DFT results

Within DFT-HSE06, a (11-20)-oriented La2SbSe surface (R-3m, #166) (thickness t = 4.4 Å) is found to have a theoretical VBM–CBM gap of 0.00 eV. Within HISS, a (100)-oriented ordered Cd0.8Hg0.2S0.8Te0.2 surface (Imm2, #44) (thickness t = 8.5 Å) is found to have a theoretical minimum direct band gap of 1.961 eV. Within DFT-HSE06, a neutral Pt vacancy (site 2 of 5) in Pt5Pd7 (Cm) (36-atom cell, Pd-rich) (remark: doubtful: it includes the strain energy of another functional's geometry) is found to have a defect formation energy of 1.13 eV. A neutral missing Pd atom (site 5 of 5) in BiPd12Y3 (P4/mmm, #123) (32-atom cell, μ_i = μ_i(pure element)) was studied in DFT-HSE06 (remark: doubtful: it includes the strain energy of another functional's geometry), where its defect formation energy equals 1.49 eV.